Simulation summary

Formula; Space group; Theory; Result
Pd₂RuY₃; #123; r²SCAN; "unscreened plasma energy of free electrons 4.78 eV; least unscreened plasma energy over polarisations 4.18 eV; lowest plasmon 11.49 eV; plasmonic quality −ε1/ε2 at 633 nm 0.39; sunlight absorbed by an opaque piece 39 %; daylight through a 10 nm film 36 %"
GeMgRa; #129; r²SCAN; "interband ε2 (3 eV) 18; interband ε2 (5 eV) 4.9"
ordered Sn₀.₇₅Ge₀.₂₅Te; #160; r2SCAN+rVV10; electron effective mass 0.38 electron masses
ordered BaAu₂Sn₀.₅Ge₁.₅; #115; r²SCAN; "plasma frequency 4.63 eV; rms Fermi velocity 7.02 ×10⁵ m/s; resistivity times mean free path 16.6 ×10⁻¹⁶ Ω m²; lowest plasma frequency 3.48 eV; highest plasma frequency 5.11 eV; resistivity times mean free path along best axis 13.4 ×10⁻¹⁶ Ω m²"
AsO₆RbSe; #149; r²SCAN; volume 14.4 Å³ per atom
C₂Hf₈O; #12; r²SCAN; states at the Fermi level 0.37 per eV per atom
Rb₂S₅U₂; #64; r2SCAN+rVV10; "electrons per atom (filled shells, Rb 4p) 6.0; band centre from the valence band top (filled shells, Rb 4p) -11.09 eV; electrons per atom (filled shells, U 6d) 2.3; electrons per atom (filled shells, U 5f) 2.8; band centre from the valence band top (filled shells, U 5f) -0.78 eV; electrons per atom (filled shells, S 3p) 4.6"
Mg4Pt15Zn; P4/mmm; r²SCAN; "unscreened plasma energy of free electrons 5.85 eV; least unscreened plasma energy over polarisations 5.42 eV; lowest plasmon 20.19 eV; plasmonic quality −ε1/ε2 at 633 nm 0.32; sunlight absorbed by an opaque piece 30 %; daylight through a 10 nm film 16 %"